First-principles data

According to PBEsol, the ScAuSn(10-10) surface (P63mc) (15.7 Å thick film) has a work function φ of 4.68 eV.
According to PBEsol, a Hf atom occupying a La lattice site (Hf_{La}) in LaScGa2 (P4/mmm) (1 out of 8) has a DOS within ~0.4 eV of E_F of 0.621 states/eV per atom.
At the r2SCAN level, the CrCo4(001) surface (I4/m) (6.9 Å thick film) (remark: doubtful: the cells may be in different spin or electronic states, so their differences needn't come from the stated change) shows a surface energy per unit area of 2.56 J/m2.
According to r2SCAN+D3(BJ)-ATM, the CuTa2O6(100) surface (Imm2) (8.5 Å thick film) has an ionisation energy of 7.06 eV.
At the HSE06 level, a neutral Se vacancy defect (Vac_{Se}) (next to 1 Mn and 2 Sn) in a sheet of MnSnSe4 (36-atom cell, μ_i = μ_i(pure element)) (remark: doubtful: it includes the strain energy of another functional's geometry) shows a defect formation energy of 0.47 eV.
At the rVV10 level, a free-standing 2D crystal of WO2Cl2 (Cc) (3 layers thick) shows an average electron effective mass of 0.52 m_e.
According to r2SCAN, Ga2PSb (Pmc21) has a theoretical band gap of 0.50 eV.
According to LDA, the (100) surface of Ta2NbSi2 (P4/mbm) (13.4 Å film) has a work function φ of 4.35 eV.
At the r2SCAN+D3(BJ) level, a P atom occupying a S lattice site (P_{S}) (site 4 of 6) in ZrSn4S6Se4 (P3m1) (1 out of 18) shows a cell spin magnetic moment of 1 μ_B and a maximum local spin moment of 0.456 μ_B.
According to LDA, a B atom occupying a Se lattice site (B_{Se}) in 2H beta-GaSe (1 out of 16) (remark: doubtful: the moment doesn't fit the electron count, so bands are partly filled on this k-mesh) has a theoretical width of the largest electronic gap close to E_F of 0.565 eV and a theoretical energy gap between occupied and unoccupied states of 0.000 eV. Experiment gives undoped GaSe (hexagonal, P63/mmc) a band gap of 2.09 eV.
At the rVV10 level, a free-standing 2D crystal of TaMoS4 (Pc) (1L) shows a ΔH_f of -0.96 eV/atom.
At the TM level, a S atom occupying a Se lattice site (S_{Se}) (next to 3 Cd and 1 Zn) in ordered Cd0.75Zn0.25Se0.5Te0.5 (Pm) (1 out of 8) (remark: doubtful: it includes the strain energy of another functional's geometry) shows a substitution energy of -0.12 eV.
According to HSE12, the RuCoCu(10-10) surface (P-3m1) (6.7 Å thick film) has a maximum local spin moment of 2.345 μ_B.
At the MACE-MPA-0 (machine-learned potential) level, the B5P2AsSb2(11-20) surface (R3m) (6.9 Å thick film) shows a surface energy per unit area of 0.67 J/m2.
According to PBEsol, the Ta2W2C3Si(010) surface (C2/m) (7.7 Å thick film) has a surface energy per unit area of 2.67 J/m2.
According to r2SCAN, Ba7LaBi2Se4 (P1) (middle pair) has a minimum La–La separation of 4.085 Å.
According to HSE12, MgCu2SiS2Se2 (Fmm2) has a cell volume per atom of 20.4 Å³ per atom.
At the PBEsol level, an Al atom occupying a Sn lattice site (Al_{Sn}) (site 1 of 5) in ordered Sn0.3125Ge0.3125Si0.375 (P1) (1 out of 10) shows a theoretical energy gap between occupied and unoccupied states of 0.000 eV.
At the PBEsol level, Ti6MoFe (Fmmm) shows a cell volume per atom of 15.2 Å³ per atom.
According to PBEsol, BaCaPb (Pnma) has a ΔH_f of -0.63 eV/atom.
At the HSE06 level, a neutral Rh-on-In antisite (Rh_{In}) in Nb2Rh2InSb (I-42d) (24-atom supercell) (remark: doubtful: the moment doesn't fit the electron count, so bands are partly filled on this k-mesh) shows a theoretical energy gap between occupied and unoccupied states of 0.000 eV, a cell spin magnetic moment of 2.5 μ_B and a maximum local spin moment of 1.215 μ_B.
According to HSE06, a neutral N vacancy defect (Vac_{N}) in Mn7InN2 (P4/mmm) (40-atom cell, μ_i = μ_i(pure element)) (remark: doubtful: it includes the strain energy of another functional's geometry) has a defect formation energy of 1.14 eV.
According to HISS, the (110) surface of Sc4RuPd3 (P4/mmm) (4.5 Å film) has a theoretical band gap of 0.00 eV.
At the DD-r2SCANH level, Ba6SbAsCl2Br4 (I4/mmm) shows a theoretical band gap of 2.09 eV.